Computed values

At the HSE06 level, platinum disulphide in Fd-3m shows a calculated minimum vertical band gap of 2.229 eV. At the HSE06 level, Pd5Mn in Cmmm (remark: without LO-TO splitting) shows an ω_max(Γ) of 214 cm-1. According to r2SCAN, ordered Mg0.125Cd0.25Zn0.625Se in P3m1 has a min. optical phonon freq. at Γ (imag. as negative) of 19.71 cm-1, a κl,avg (300 K) of 5.904 W/(m·K), a lattice thermal conductivity perpendicular to the c axis at 300 K of 6.840 W/(m·K), a c-axis κ_lat at 300 K of 4.034 W/(m·K) and a κl,avg (300 K, no isotope scattering) of 6.147 W/(m·K). At the r2SCAN level, Ti4FeCd in P4/mmm shows a unit-cell edge length a of 2.954 Å, a c-axis lattice parameter of 11.09 Å, a ρ_calc of 6.173 g/cm3, a mean NN distance of 2.708 Å and an avg. distance from Cd to its 12 NNs of 3.001 Å. At the HSE06 level, NbRuSi2 in P4/nmm shows an elastic constant C33 of 306.3 GPa, an elastic constant C44 of 106.9 GPa, a Hill-averaged Poisson ratio of 0.258, a longitudinal wave speed cL in a polycrystal of 6.550 km s⁻¹, a polycrystalline shear wave velocity of 3.742 km s⁻¹ and a θD from the mean sound velocity of 504.6 K. According to r2SCAN, V5Pd in Cmmm (under 3 GPa pressure) has an atomic volume of 13.2 Å^3/atom. At the r²SCAN+rVV10 level, PtTeClF in P-1 (remark: doubtful) shows a harmonic average of the effective mass of holes over crystal directions of 1.756 m0. At the r2SCAN level, YCoF6 in R-3 (remark: doubtful: two programs disagree under PBEsol) shows a unit-cell edge length a of 5.369 Å. According to HSE06, Ti3Zn in I4/mmm has a formation enthalpy of -0.05 eV per atom. At the PBEsol level, ordered LiAgSe0.5S0.5 in Pm shows an atomic volume of 18.3 Å^3/atom. At the LDA level, PtCd2In in P4/mmm shows a density of states within about 0.2 eV of the Fermi energy of 0.311 states/eV per atom and an average Fermi velocity of 10.61 10⁵ m/s. At the PBEsol level, V2Sn in I4/mmm ((100) plane strained biaxially by +2%, remaining dimensions unchanged) shows a min. optical phonon freq. at Γ (imag. as negative) of 162.1 cm-1. At the HISS+SOC level, SnCdSe2 in P6_3mc (at the lattice parameters of SnZnSe2) shows a calculated bandgap of 0.82 eV. According to SOGGA, WRh3 in P6_3/mmc (remark: without LO-TO splitting) has an ω_max(Γ) of 259 cm-1. According to GW (G0W0 from r²SCAN), Y2Ga2AlN5 in R-3m has a calculated bandgap of 1.77 eV. According to PET-OMat-S (machine-learned potential), Ti2Cu3Ga in R-3m has a bulk elastic modulus of 119 GPa.